r2SCAN+D3(BJ) gives butter of arsenic (AsCl₃) (P2₁2₁2₁, No. 19) (-3% strain along [001], no Poisson relaxation) an energy relative to the unstrained cell of 2.380 meV/atom and a uniaxial stress, positive in tension of -0.721 GPa.
PBE+D3(BJ) gives In4Te2SeS (P3m1) (-2% biaxial strain in the (0001) plane) an energy relative to the unstrained cell of 5.251 meV/atom and a mean in-plane stress, positive in tension of -1.397 GPa.
GGA-PBE gives ordered Cd₀.₇₅Zn₀.₂₅Se₀.₅Te₀.₅ (P3m1, No. 156) (-3% uniaxial strain parallel to [0001]) an energy relative to the unstrained cell of 5.015 meV/atom and a uniaxial stress, positive in tension of -1.688 GPa.
PET-OMat-S (machine-learned potential) predicts that PdNi3Si4 (Pm) (+1.5% biaxial strain in the (001) plane) has an energy relative to the unstrained cell of 3.788 meV/atom and a mean in-plane stress, positive in tension of 3.132 GPa.
PET-OMat-S (machine-learned potential) gives Au1 Ge1 Lu1 (P6₃mc, No. 186) (-0.75% uniaxial strain parallel to [112̄0]) an energy relative to the unstrained cell of 0.373 meV/atom and a uniaxial stress, positive in tension of -0.778 GPa.
r²SCAN gives Al1 N6 Sc2 Y3 (Cm, No. 8) (under biaxial strain of +1.6% in the (100) plane) an energy relative to the unstrained cell of 7.040 meV/atom and a mean in-plane stress, positive in tension of 5.520 GPa.
SevenNet-0 (machine-learned potential) predicts that ordered Mg₀.₄Zn₀.₆O (Cm, No. 8) ((001) biaxial strain, ε_∥ = -1.5%, ε_⊥ = 0) has an energy relative to the unstrained cell of 4.887 meV/atom and a mean in-plane stress, positive in tension of -4.360 GPa.
PBE+D3(BJ) gives GaBNP (P-6m2) (+0.8% uniaxial strain along [11-20]) an energy relative to the unstrained cell of 1.049 meV/atom and a uniaxial stress, positive in tension of 2.878 GPa.
PET-OMat-S (machine-learned potential) gives ordered Sn₀.₇₅Ge₀.₂₅O₂ (C2/m, No. 12) (under biaxial strain of -1.5% in the (001) plane) an energy relative to the unstrained cell of 4.886 meV/atom and a mean in-plane stress, positive in tension of -4.435 GPa.
GGA-PBEsol gives Al3 Mo1 Ti4 (Cm, No. 8) (under biaxial strain of -3% in the (100) plane) an energy relative to the unstrained cell of 18.74 meV/atom and a mean in-plane stress, positive in tension of -4.493 GPa.
PET-OMat-S (machine-learned potential) gives VNbCN (P3m1) (+3% biaxial strain in the (0001) plane) an energy relative to the unstrained cell of 29.44 meV/atom and a mean in-plane stress, positive in tension of 14.99 GPa.
GFN1-xTB (tight binding) predicts that hexagonal boron nitride (-1% uniaxial strain parallel to [112̄0]) has an energy relative to the unstrained cell of 2.255 meV/atom and a uniaxial stress, positive in tension of -7.927 GPa.
PET-OMat-S (machine-learned potential) predicts that ordered Ge₀.₆₂₅Si₀.₃₇₅ (P3m1, No. 156) (under biaxial strain of +1% in the (0001) plane) has an energy relative to the unstrained cell of 2.370 meV/atom and a mean in-plane stress, positive in tension of 1.659 GPa.
vdW-DF gives KLaHf2O6 (I-42m) (+3% uniaxial strain along [001], other dimensions held) an energy relative to the unstrained cell of 10.65 meV/atom and a uniaxial stress, positive in tension of 7.875 GPa.
GGA-PBE gives MgCu2TiO4 (C2/m) (+2% biaxial strain in the (100) plane) an energy relative to the unstrained cell of 5.384 meV/atom and a mean in-plane stress, positive in tension of 3.853 GPa.
rigid-ion Morse (force field) predicts that Ge1 O6 Si1 Ti1 (P2, No. 3) (-1.2% uniaxial strain parallel to [001]) has an energy relative to the unstrained cell of 0.652 meV/atom and a uniaxial stress, positive in tension of -1.040 GPa.
LDA predicts that BC2N (Pmm2) (+3% uniaxial strain along [010]) has an energy relative to the unstrained cell of 14.03 meV/atom and a uniaxial stress, positive in tension of 25.23 GPa.
SevenNet-0 (machine-learned potential) gives copper cobalt tin selenide (Cu₂CoSnSe₄) (C2, No. 5) (under biaxial strain of +1% in the (001) plane) an energy relative to the unstrained cell of 1.060 meV/atom and a mean in-plane stress, positive in tension of 0.734 GPa.
MACE-MPA-0 (machine-learned potential) predicts that wolframite-type ferrous tungstate (under +0.75% shear between [100] and [010]) has an energy relative to the unstrained cell of 0.058 meV/atom and a shear stress of 0.199 GPa.
PET-OMat-S (machine-learned potential) predicts that Mo1 N3 Nb1 Ti1 (Amm2, No. 38) (under biaxial strain of -0.8% in the (001) plane) has an energy relative to the unstrained cell of 3.091 meV/atom and a mean in-plane stress, positive in tension of -5.968 GPa.
GGA-PBEsol predicts that ordered AlTa₀.₅Nb₀.₅O₄ (Cm, No. 8) (+1% uniaxial strain parallel to [100]) has an energy relative to the unstrained cell of 0.609 meV/atom and a uniaxial stress, positive in tension of 1.753 GPa.
GGA-PBEsol predicts that ordered CdS₀.₅Se₀.₅ (P3m1, No. 156) ((112̄0) biaxial strain, ε_∥ = +3%, ε_⊥ = 0) has an energy relative to the unstrained cell of 16.08 meV/atom and a mean in-plane stress, positive in tension of 3.315 GPa.
PET-MAD-S 1.6 (machine-learned potential) gives ordered AlP₀.₂As₀.₄Sb₀.₄ (Cm, No. 8) (-1.2% uniaxial strain parallel to [001]) an energy relative to the unstrained cell of 1.309 meV/atom and a uniaxial stress, positive in tension of -1.389 GPa.
GFN1-xTB (tight binding) gives 4H-carborundum ((112̄0) biaxial strain, ε_∥ = +2%, ε_⊥ = 0) an energy relative to the unstrained cell of 13.76 meV/atom and a mean in-plane stress, positive in tension of 9.383 GPa.